loss of one Cl atom from adsorbed AlH2Cl to the surface, forming AlH2* and Cl*, on Al-terminated CuAl2(001) (θ phase) by optB88-vdW//rev-vdW-DF2 (remark: the same calculation in rev-vdW-DF2 missed its lab check) -> activation energy (Ea) relative to the adsorbed reactant state 0.18 eV, transition-state level on the energy profile, with the gas-phase reactant as zero -1.55 eV
In2O3 in the amorphous phase, In atom (neighbours O at 2.04, 2.10, 2.13 and 2.25 Å; nearest metal In at 3.13 Å; 3.85 Å from the defect) at an O vacancy (charge +2; the missing O was bonded to 4 In; nearest metals In at 2.1 Å, In at 2.2 Å, In at 2.3 Å, In at 2.7 Å and In at 3.5 Å) by r2SCAN ΔSCF (remark: not checked against measurements; a learned potential made the glass; the structure isn't a minimum in HSE06; includes a lasting rearrangement of the glass; without the cell's charged background, about 0.2 eV higher per unit of positive charge) -> In 3d XPS binding energy shift vs. the mean over In atoms in the defect-free film 0.56 eV
Ti2AlN (space group P6_3/mmc), diffusion of interstitial copper by r2SCAN -> μ(Cu) at the transition state 0.0 Bohr magnetons, relaxation volume ΔV_rel at the transition state 9.9 Å^3, closest Cu-Al contact in the saddle-point configuration 2.17 Å, closest Cu-Ti contact in the saddle-point configuration 2.50 Å
low quartz (SiO2), carbon-for-silicon substitution, charge -1, spin 1/2, about C1 symmetry, nucleus: Si with 4 O at 1.61 to 1.63 Å, 2.63 Å from the atom with the most spin by r2SCAN on HSE06 geometries (remark: this charge is never the stable one; the isotropic part lacks core polarization) -> ²⁹Si isotropic hyperfine coupling constant -16.2 MHz, ²⁹Si anisotropic HFCC A_aniso (A∥ = A_iso + 2A_aniso) -2.01 MHz
amorphous InGaZnO4 of low density (5.53 g/cm³), Zn atom (bonded to 4 O; 2.93 Å from the defect) at an O vacancy holding two H (charge 0; as two H on metals; the missing O was bonded to 1 In and 2 Ga; nearest metals Ga at 1.6 Å, In at 2.2 Å, Ga at 2.5 Å, Zn at 2.9 Å and Ga at 3.6 Å) by LAK on r2SCAN geometries (remark: such values missed their lab check; a learned potential made the glass; the sign means little, as η is near 1) -> zinc-67 quadrupolar coupling C_Q 13.1 MHz
the reaction Rh(CH2CHCH2)2* + H* → Rh(CH2CHCH2)* + CH3CHCH2* on Al/Rh-terminated RhAl(110) by rev-vdW-DF2 (remark: this method missed its lab check) -> transition-state energy relative to the separately adsorbed reactants 0.84 eV
amorphous indium gallium zinc oxide with an atomic ratio of In:Ga:Zn = 3:1:1, O atom (bonded to 1 In, 1 Ga and 1 Zn; 3.16 Å from the defect) at an O vacancy holding two H (charge +2; as one H on metal and a hydroxyl; the missing O was bonded to 1 In and 3 Zn; nearest metals In at 2.0 Å, Zn at 2.1 Å, Zn at 2.3 Å, Zn at 2.8 Å and Zn at 3.1 Å) by LAK on r2SCAN geometries (remark: such values missed their lab check; a learned potential made the glass) -> ¹⁷O quadrupole coupling constant (C_Q) 4.22 MHz
amorphous indium gallium zinc oxide with an atomic ratio of In:Ga:Zn = 3:1:2, O atom (neighbours In at 2.07 Å (which has 5 O), In at 2.08 Å (4 O), In at 2.19 Å (6 O); 2.3 Å from the defect) at an O vacancy holding one H (charge +1; as H on metal; the missing O was bonded to 2 In and 1 Ga; nearest metals Ga at 1.8 Å, In at 2.2 Å, In at 2.4 Å, Ga at 3.4 Å and Zn at 3.5 Å) by r2SCAN (remark: not checked against measurements; a learned potential made the glass; without the cell's charged background, about 0.2 eV higher per unit of positive charge; with the core hole its sign may differ) -> initial-state ΔBE(O 1s) vs. the O mean in the defect-free film -0.01 eV, initial-state ΔBE(O 1s) vs. the same atom without the defect 0.49 eV